Computed values

* clean (0001) face of Al2O3 in the alpha phase, Nb atom (in Cl4Nb; bonded to 4 Cl, and to 3 O of the surface) of reacted NbCl5 (split into Cl4Nb (on Al and O) and Cl (on Al)), adsorption density 0.73 nm⁻²: PBEsol ΔSCF on r2SCAN+rVV10 geometries (remark: not checked against measurements; other products may be lower; less sure, as electrons probably drifted into a level that the hole pulls down; less sure for a transition metal in a compound) EB(Nb 3d5/2) − EB(Nb 3d5/2 of Nb bonded to 5 Cl in gas-phase NbCl5) -1.94 eV
* bare RuAl (110) substrate, Nb atom (in Cl3Nb; bonded to 3 Cl, and to 2 Ru and 2 Al of the surface) of reacted NbCl5 (split into Cl3Nb (on Al and Ru) and 2 × Cl (on Al and Ru)), adsorption density 1.00 nm⁻²: PBEsol ΔSCF on r2SCAN+rVV10 geometries (remark: not checked against measurements; other products may be lower; less sure for a transition metal in a compound) ΔBE(Nb 3d5/2) vs. Nb bonded to 5 Cl in gas-phase NbCl5, after adding the work function Φ of the adsorbate-free surface -5.03 eV
* gaseous pentaethoxoniobium (Nb(OEt)5), Nb atom (bonded to 5 O), molecule in isolation: r2SCAN ΔSCF on r2SCAN+rVV10 geometries (remark: its lab check passed, but lacked some of these elements; less sure for a transition metal in a compound) EB(Nb 3d5/2) − EB(Nb 3d5/2 of Nb bonded to 5 Cl in gas-phase NbCl5) -2.64 eV, initial-state contribution to the Nb 3d5/2 core-level shift relative to Nb bonded to 5 Cl in gas-phase NbCl5 -2.76 eV, final-state relaxation contribution to the Nb 3d5/2 chemical shift from niobium bonded to 5 chlorine atoms in the free NbCl5 molecule 0.12 eV